amorphous InGaZnO4 of low density (5.24 g/cm³), In atom (neighbours O at 2.05, 2.06, 2.06 and 2.11 Å; nearest metal Zn at 3.15 Å; 3.94 Å from the defect) at an O vacancy with one H 2.5 Å away (charge 0; as H on metal; the missing O was bonded to 1 In, 1 Ga and 1 Zn; the metals nearest to the vacant site are In at 2.0 Å, Zn at 2.2 Å, In at 2.6 Å, Ga at 3.1 Å and Zn at 3.1 Å) by HSE06 on r2SCAN geometries (remark: a learned potential made the glass; this form is never the stable one in HSE06) → s contribution to the local spin moment in the PAW sphere 0.001 electrons, p-electron spin moment of the atom within its PAW sphere 0.000 electrons, atomic d spin population ρ_d within the PAW radius 0.000 electrons
Ga-Zn-O in the amorphous phase (Ga:Zn at. ratio 2:1), Ga atom (neighbours O at 1.81, 1.83, 1.86 and 1.87 Å; nearest metal Zn at 3.13 Å; 6.2 Å from the defect) at an O vacancy holding one H (charge 0; as H on metal; the missing O was bonded to 2 Ga and 1 Zn; nearest metals Ga at 1.8 Å, Ga at 1.8 Å, Zn at 2.2 Å, Ga at 3.0 Å and Zn at 3.1 Å) by r2SCAN meta-GGA (remark: a learned potential made the glass; this form is never the stable one in HSE06) → s contribution to the local spin moment in the PAW sphere 0.002 electrons, p-electron spin moment of the atom within its PAW sphere 0.002 electrons, atomic d spin population ρ_d within the PAW radius 0.000 electrons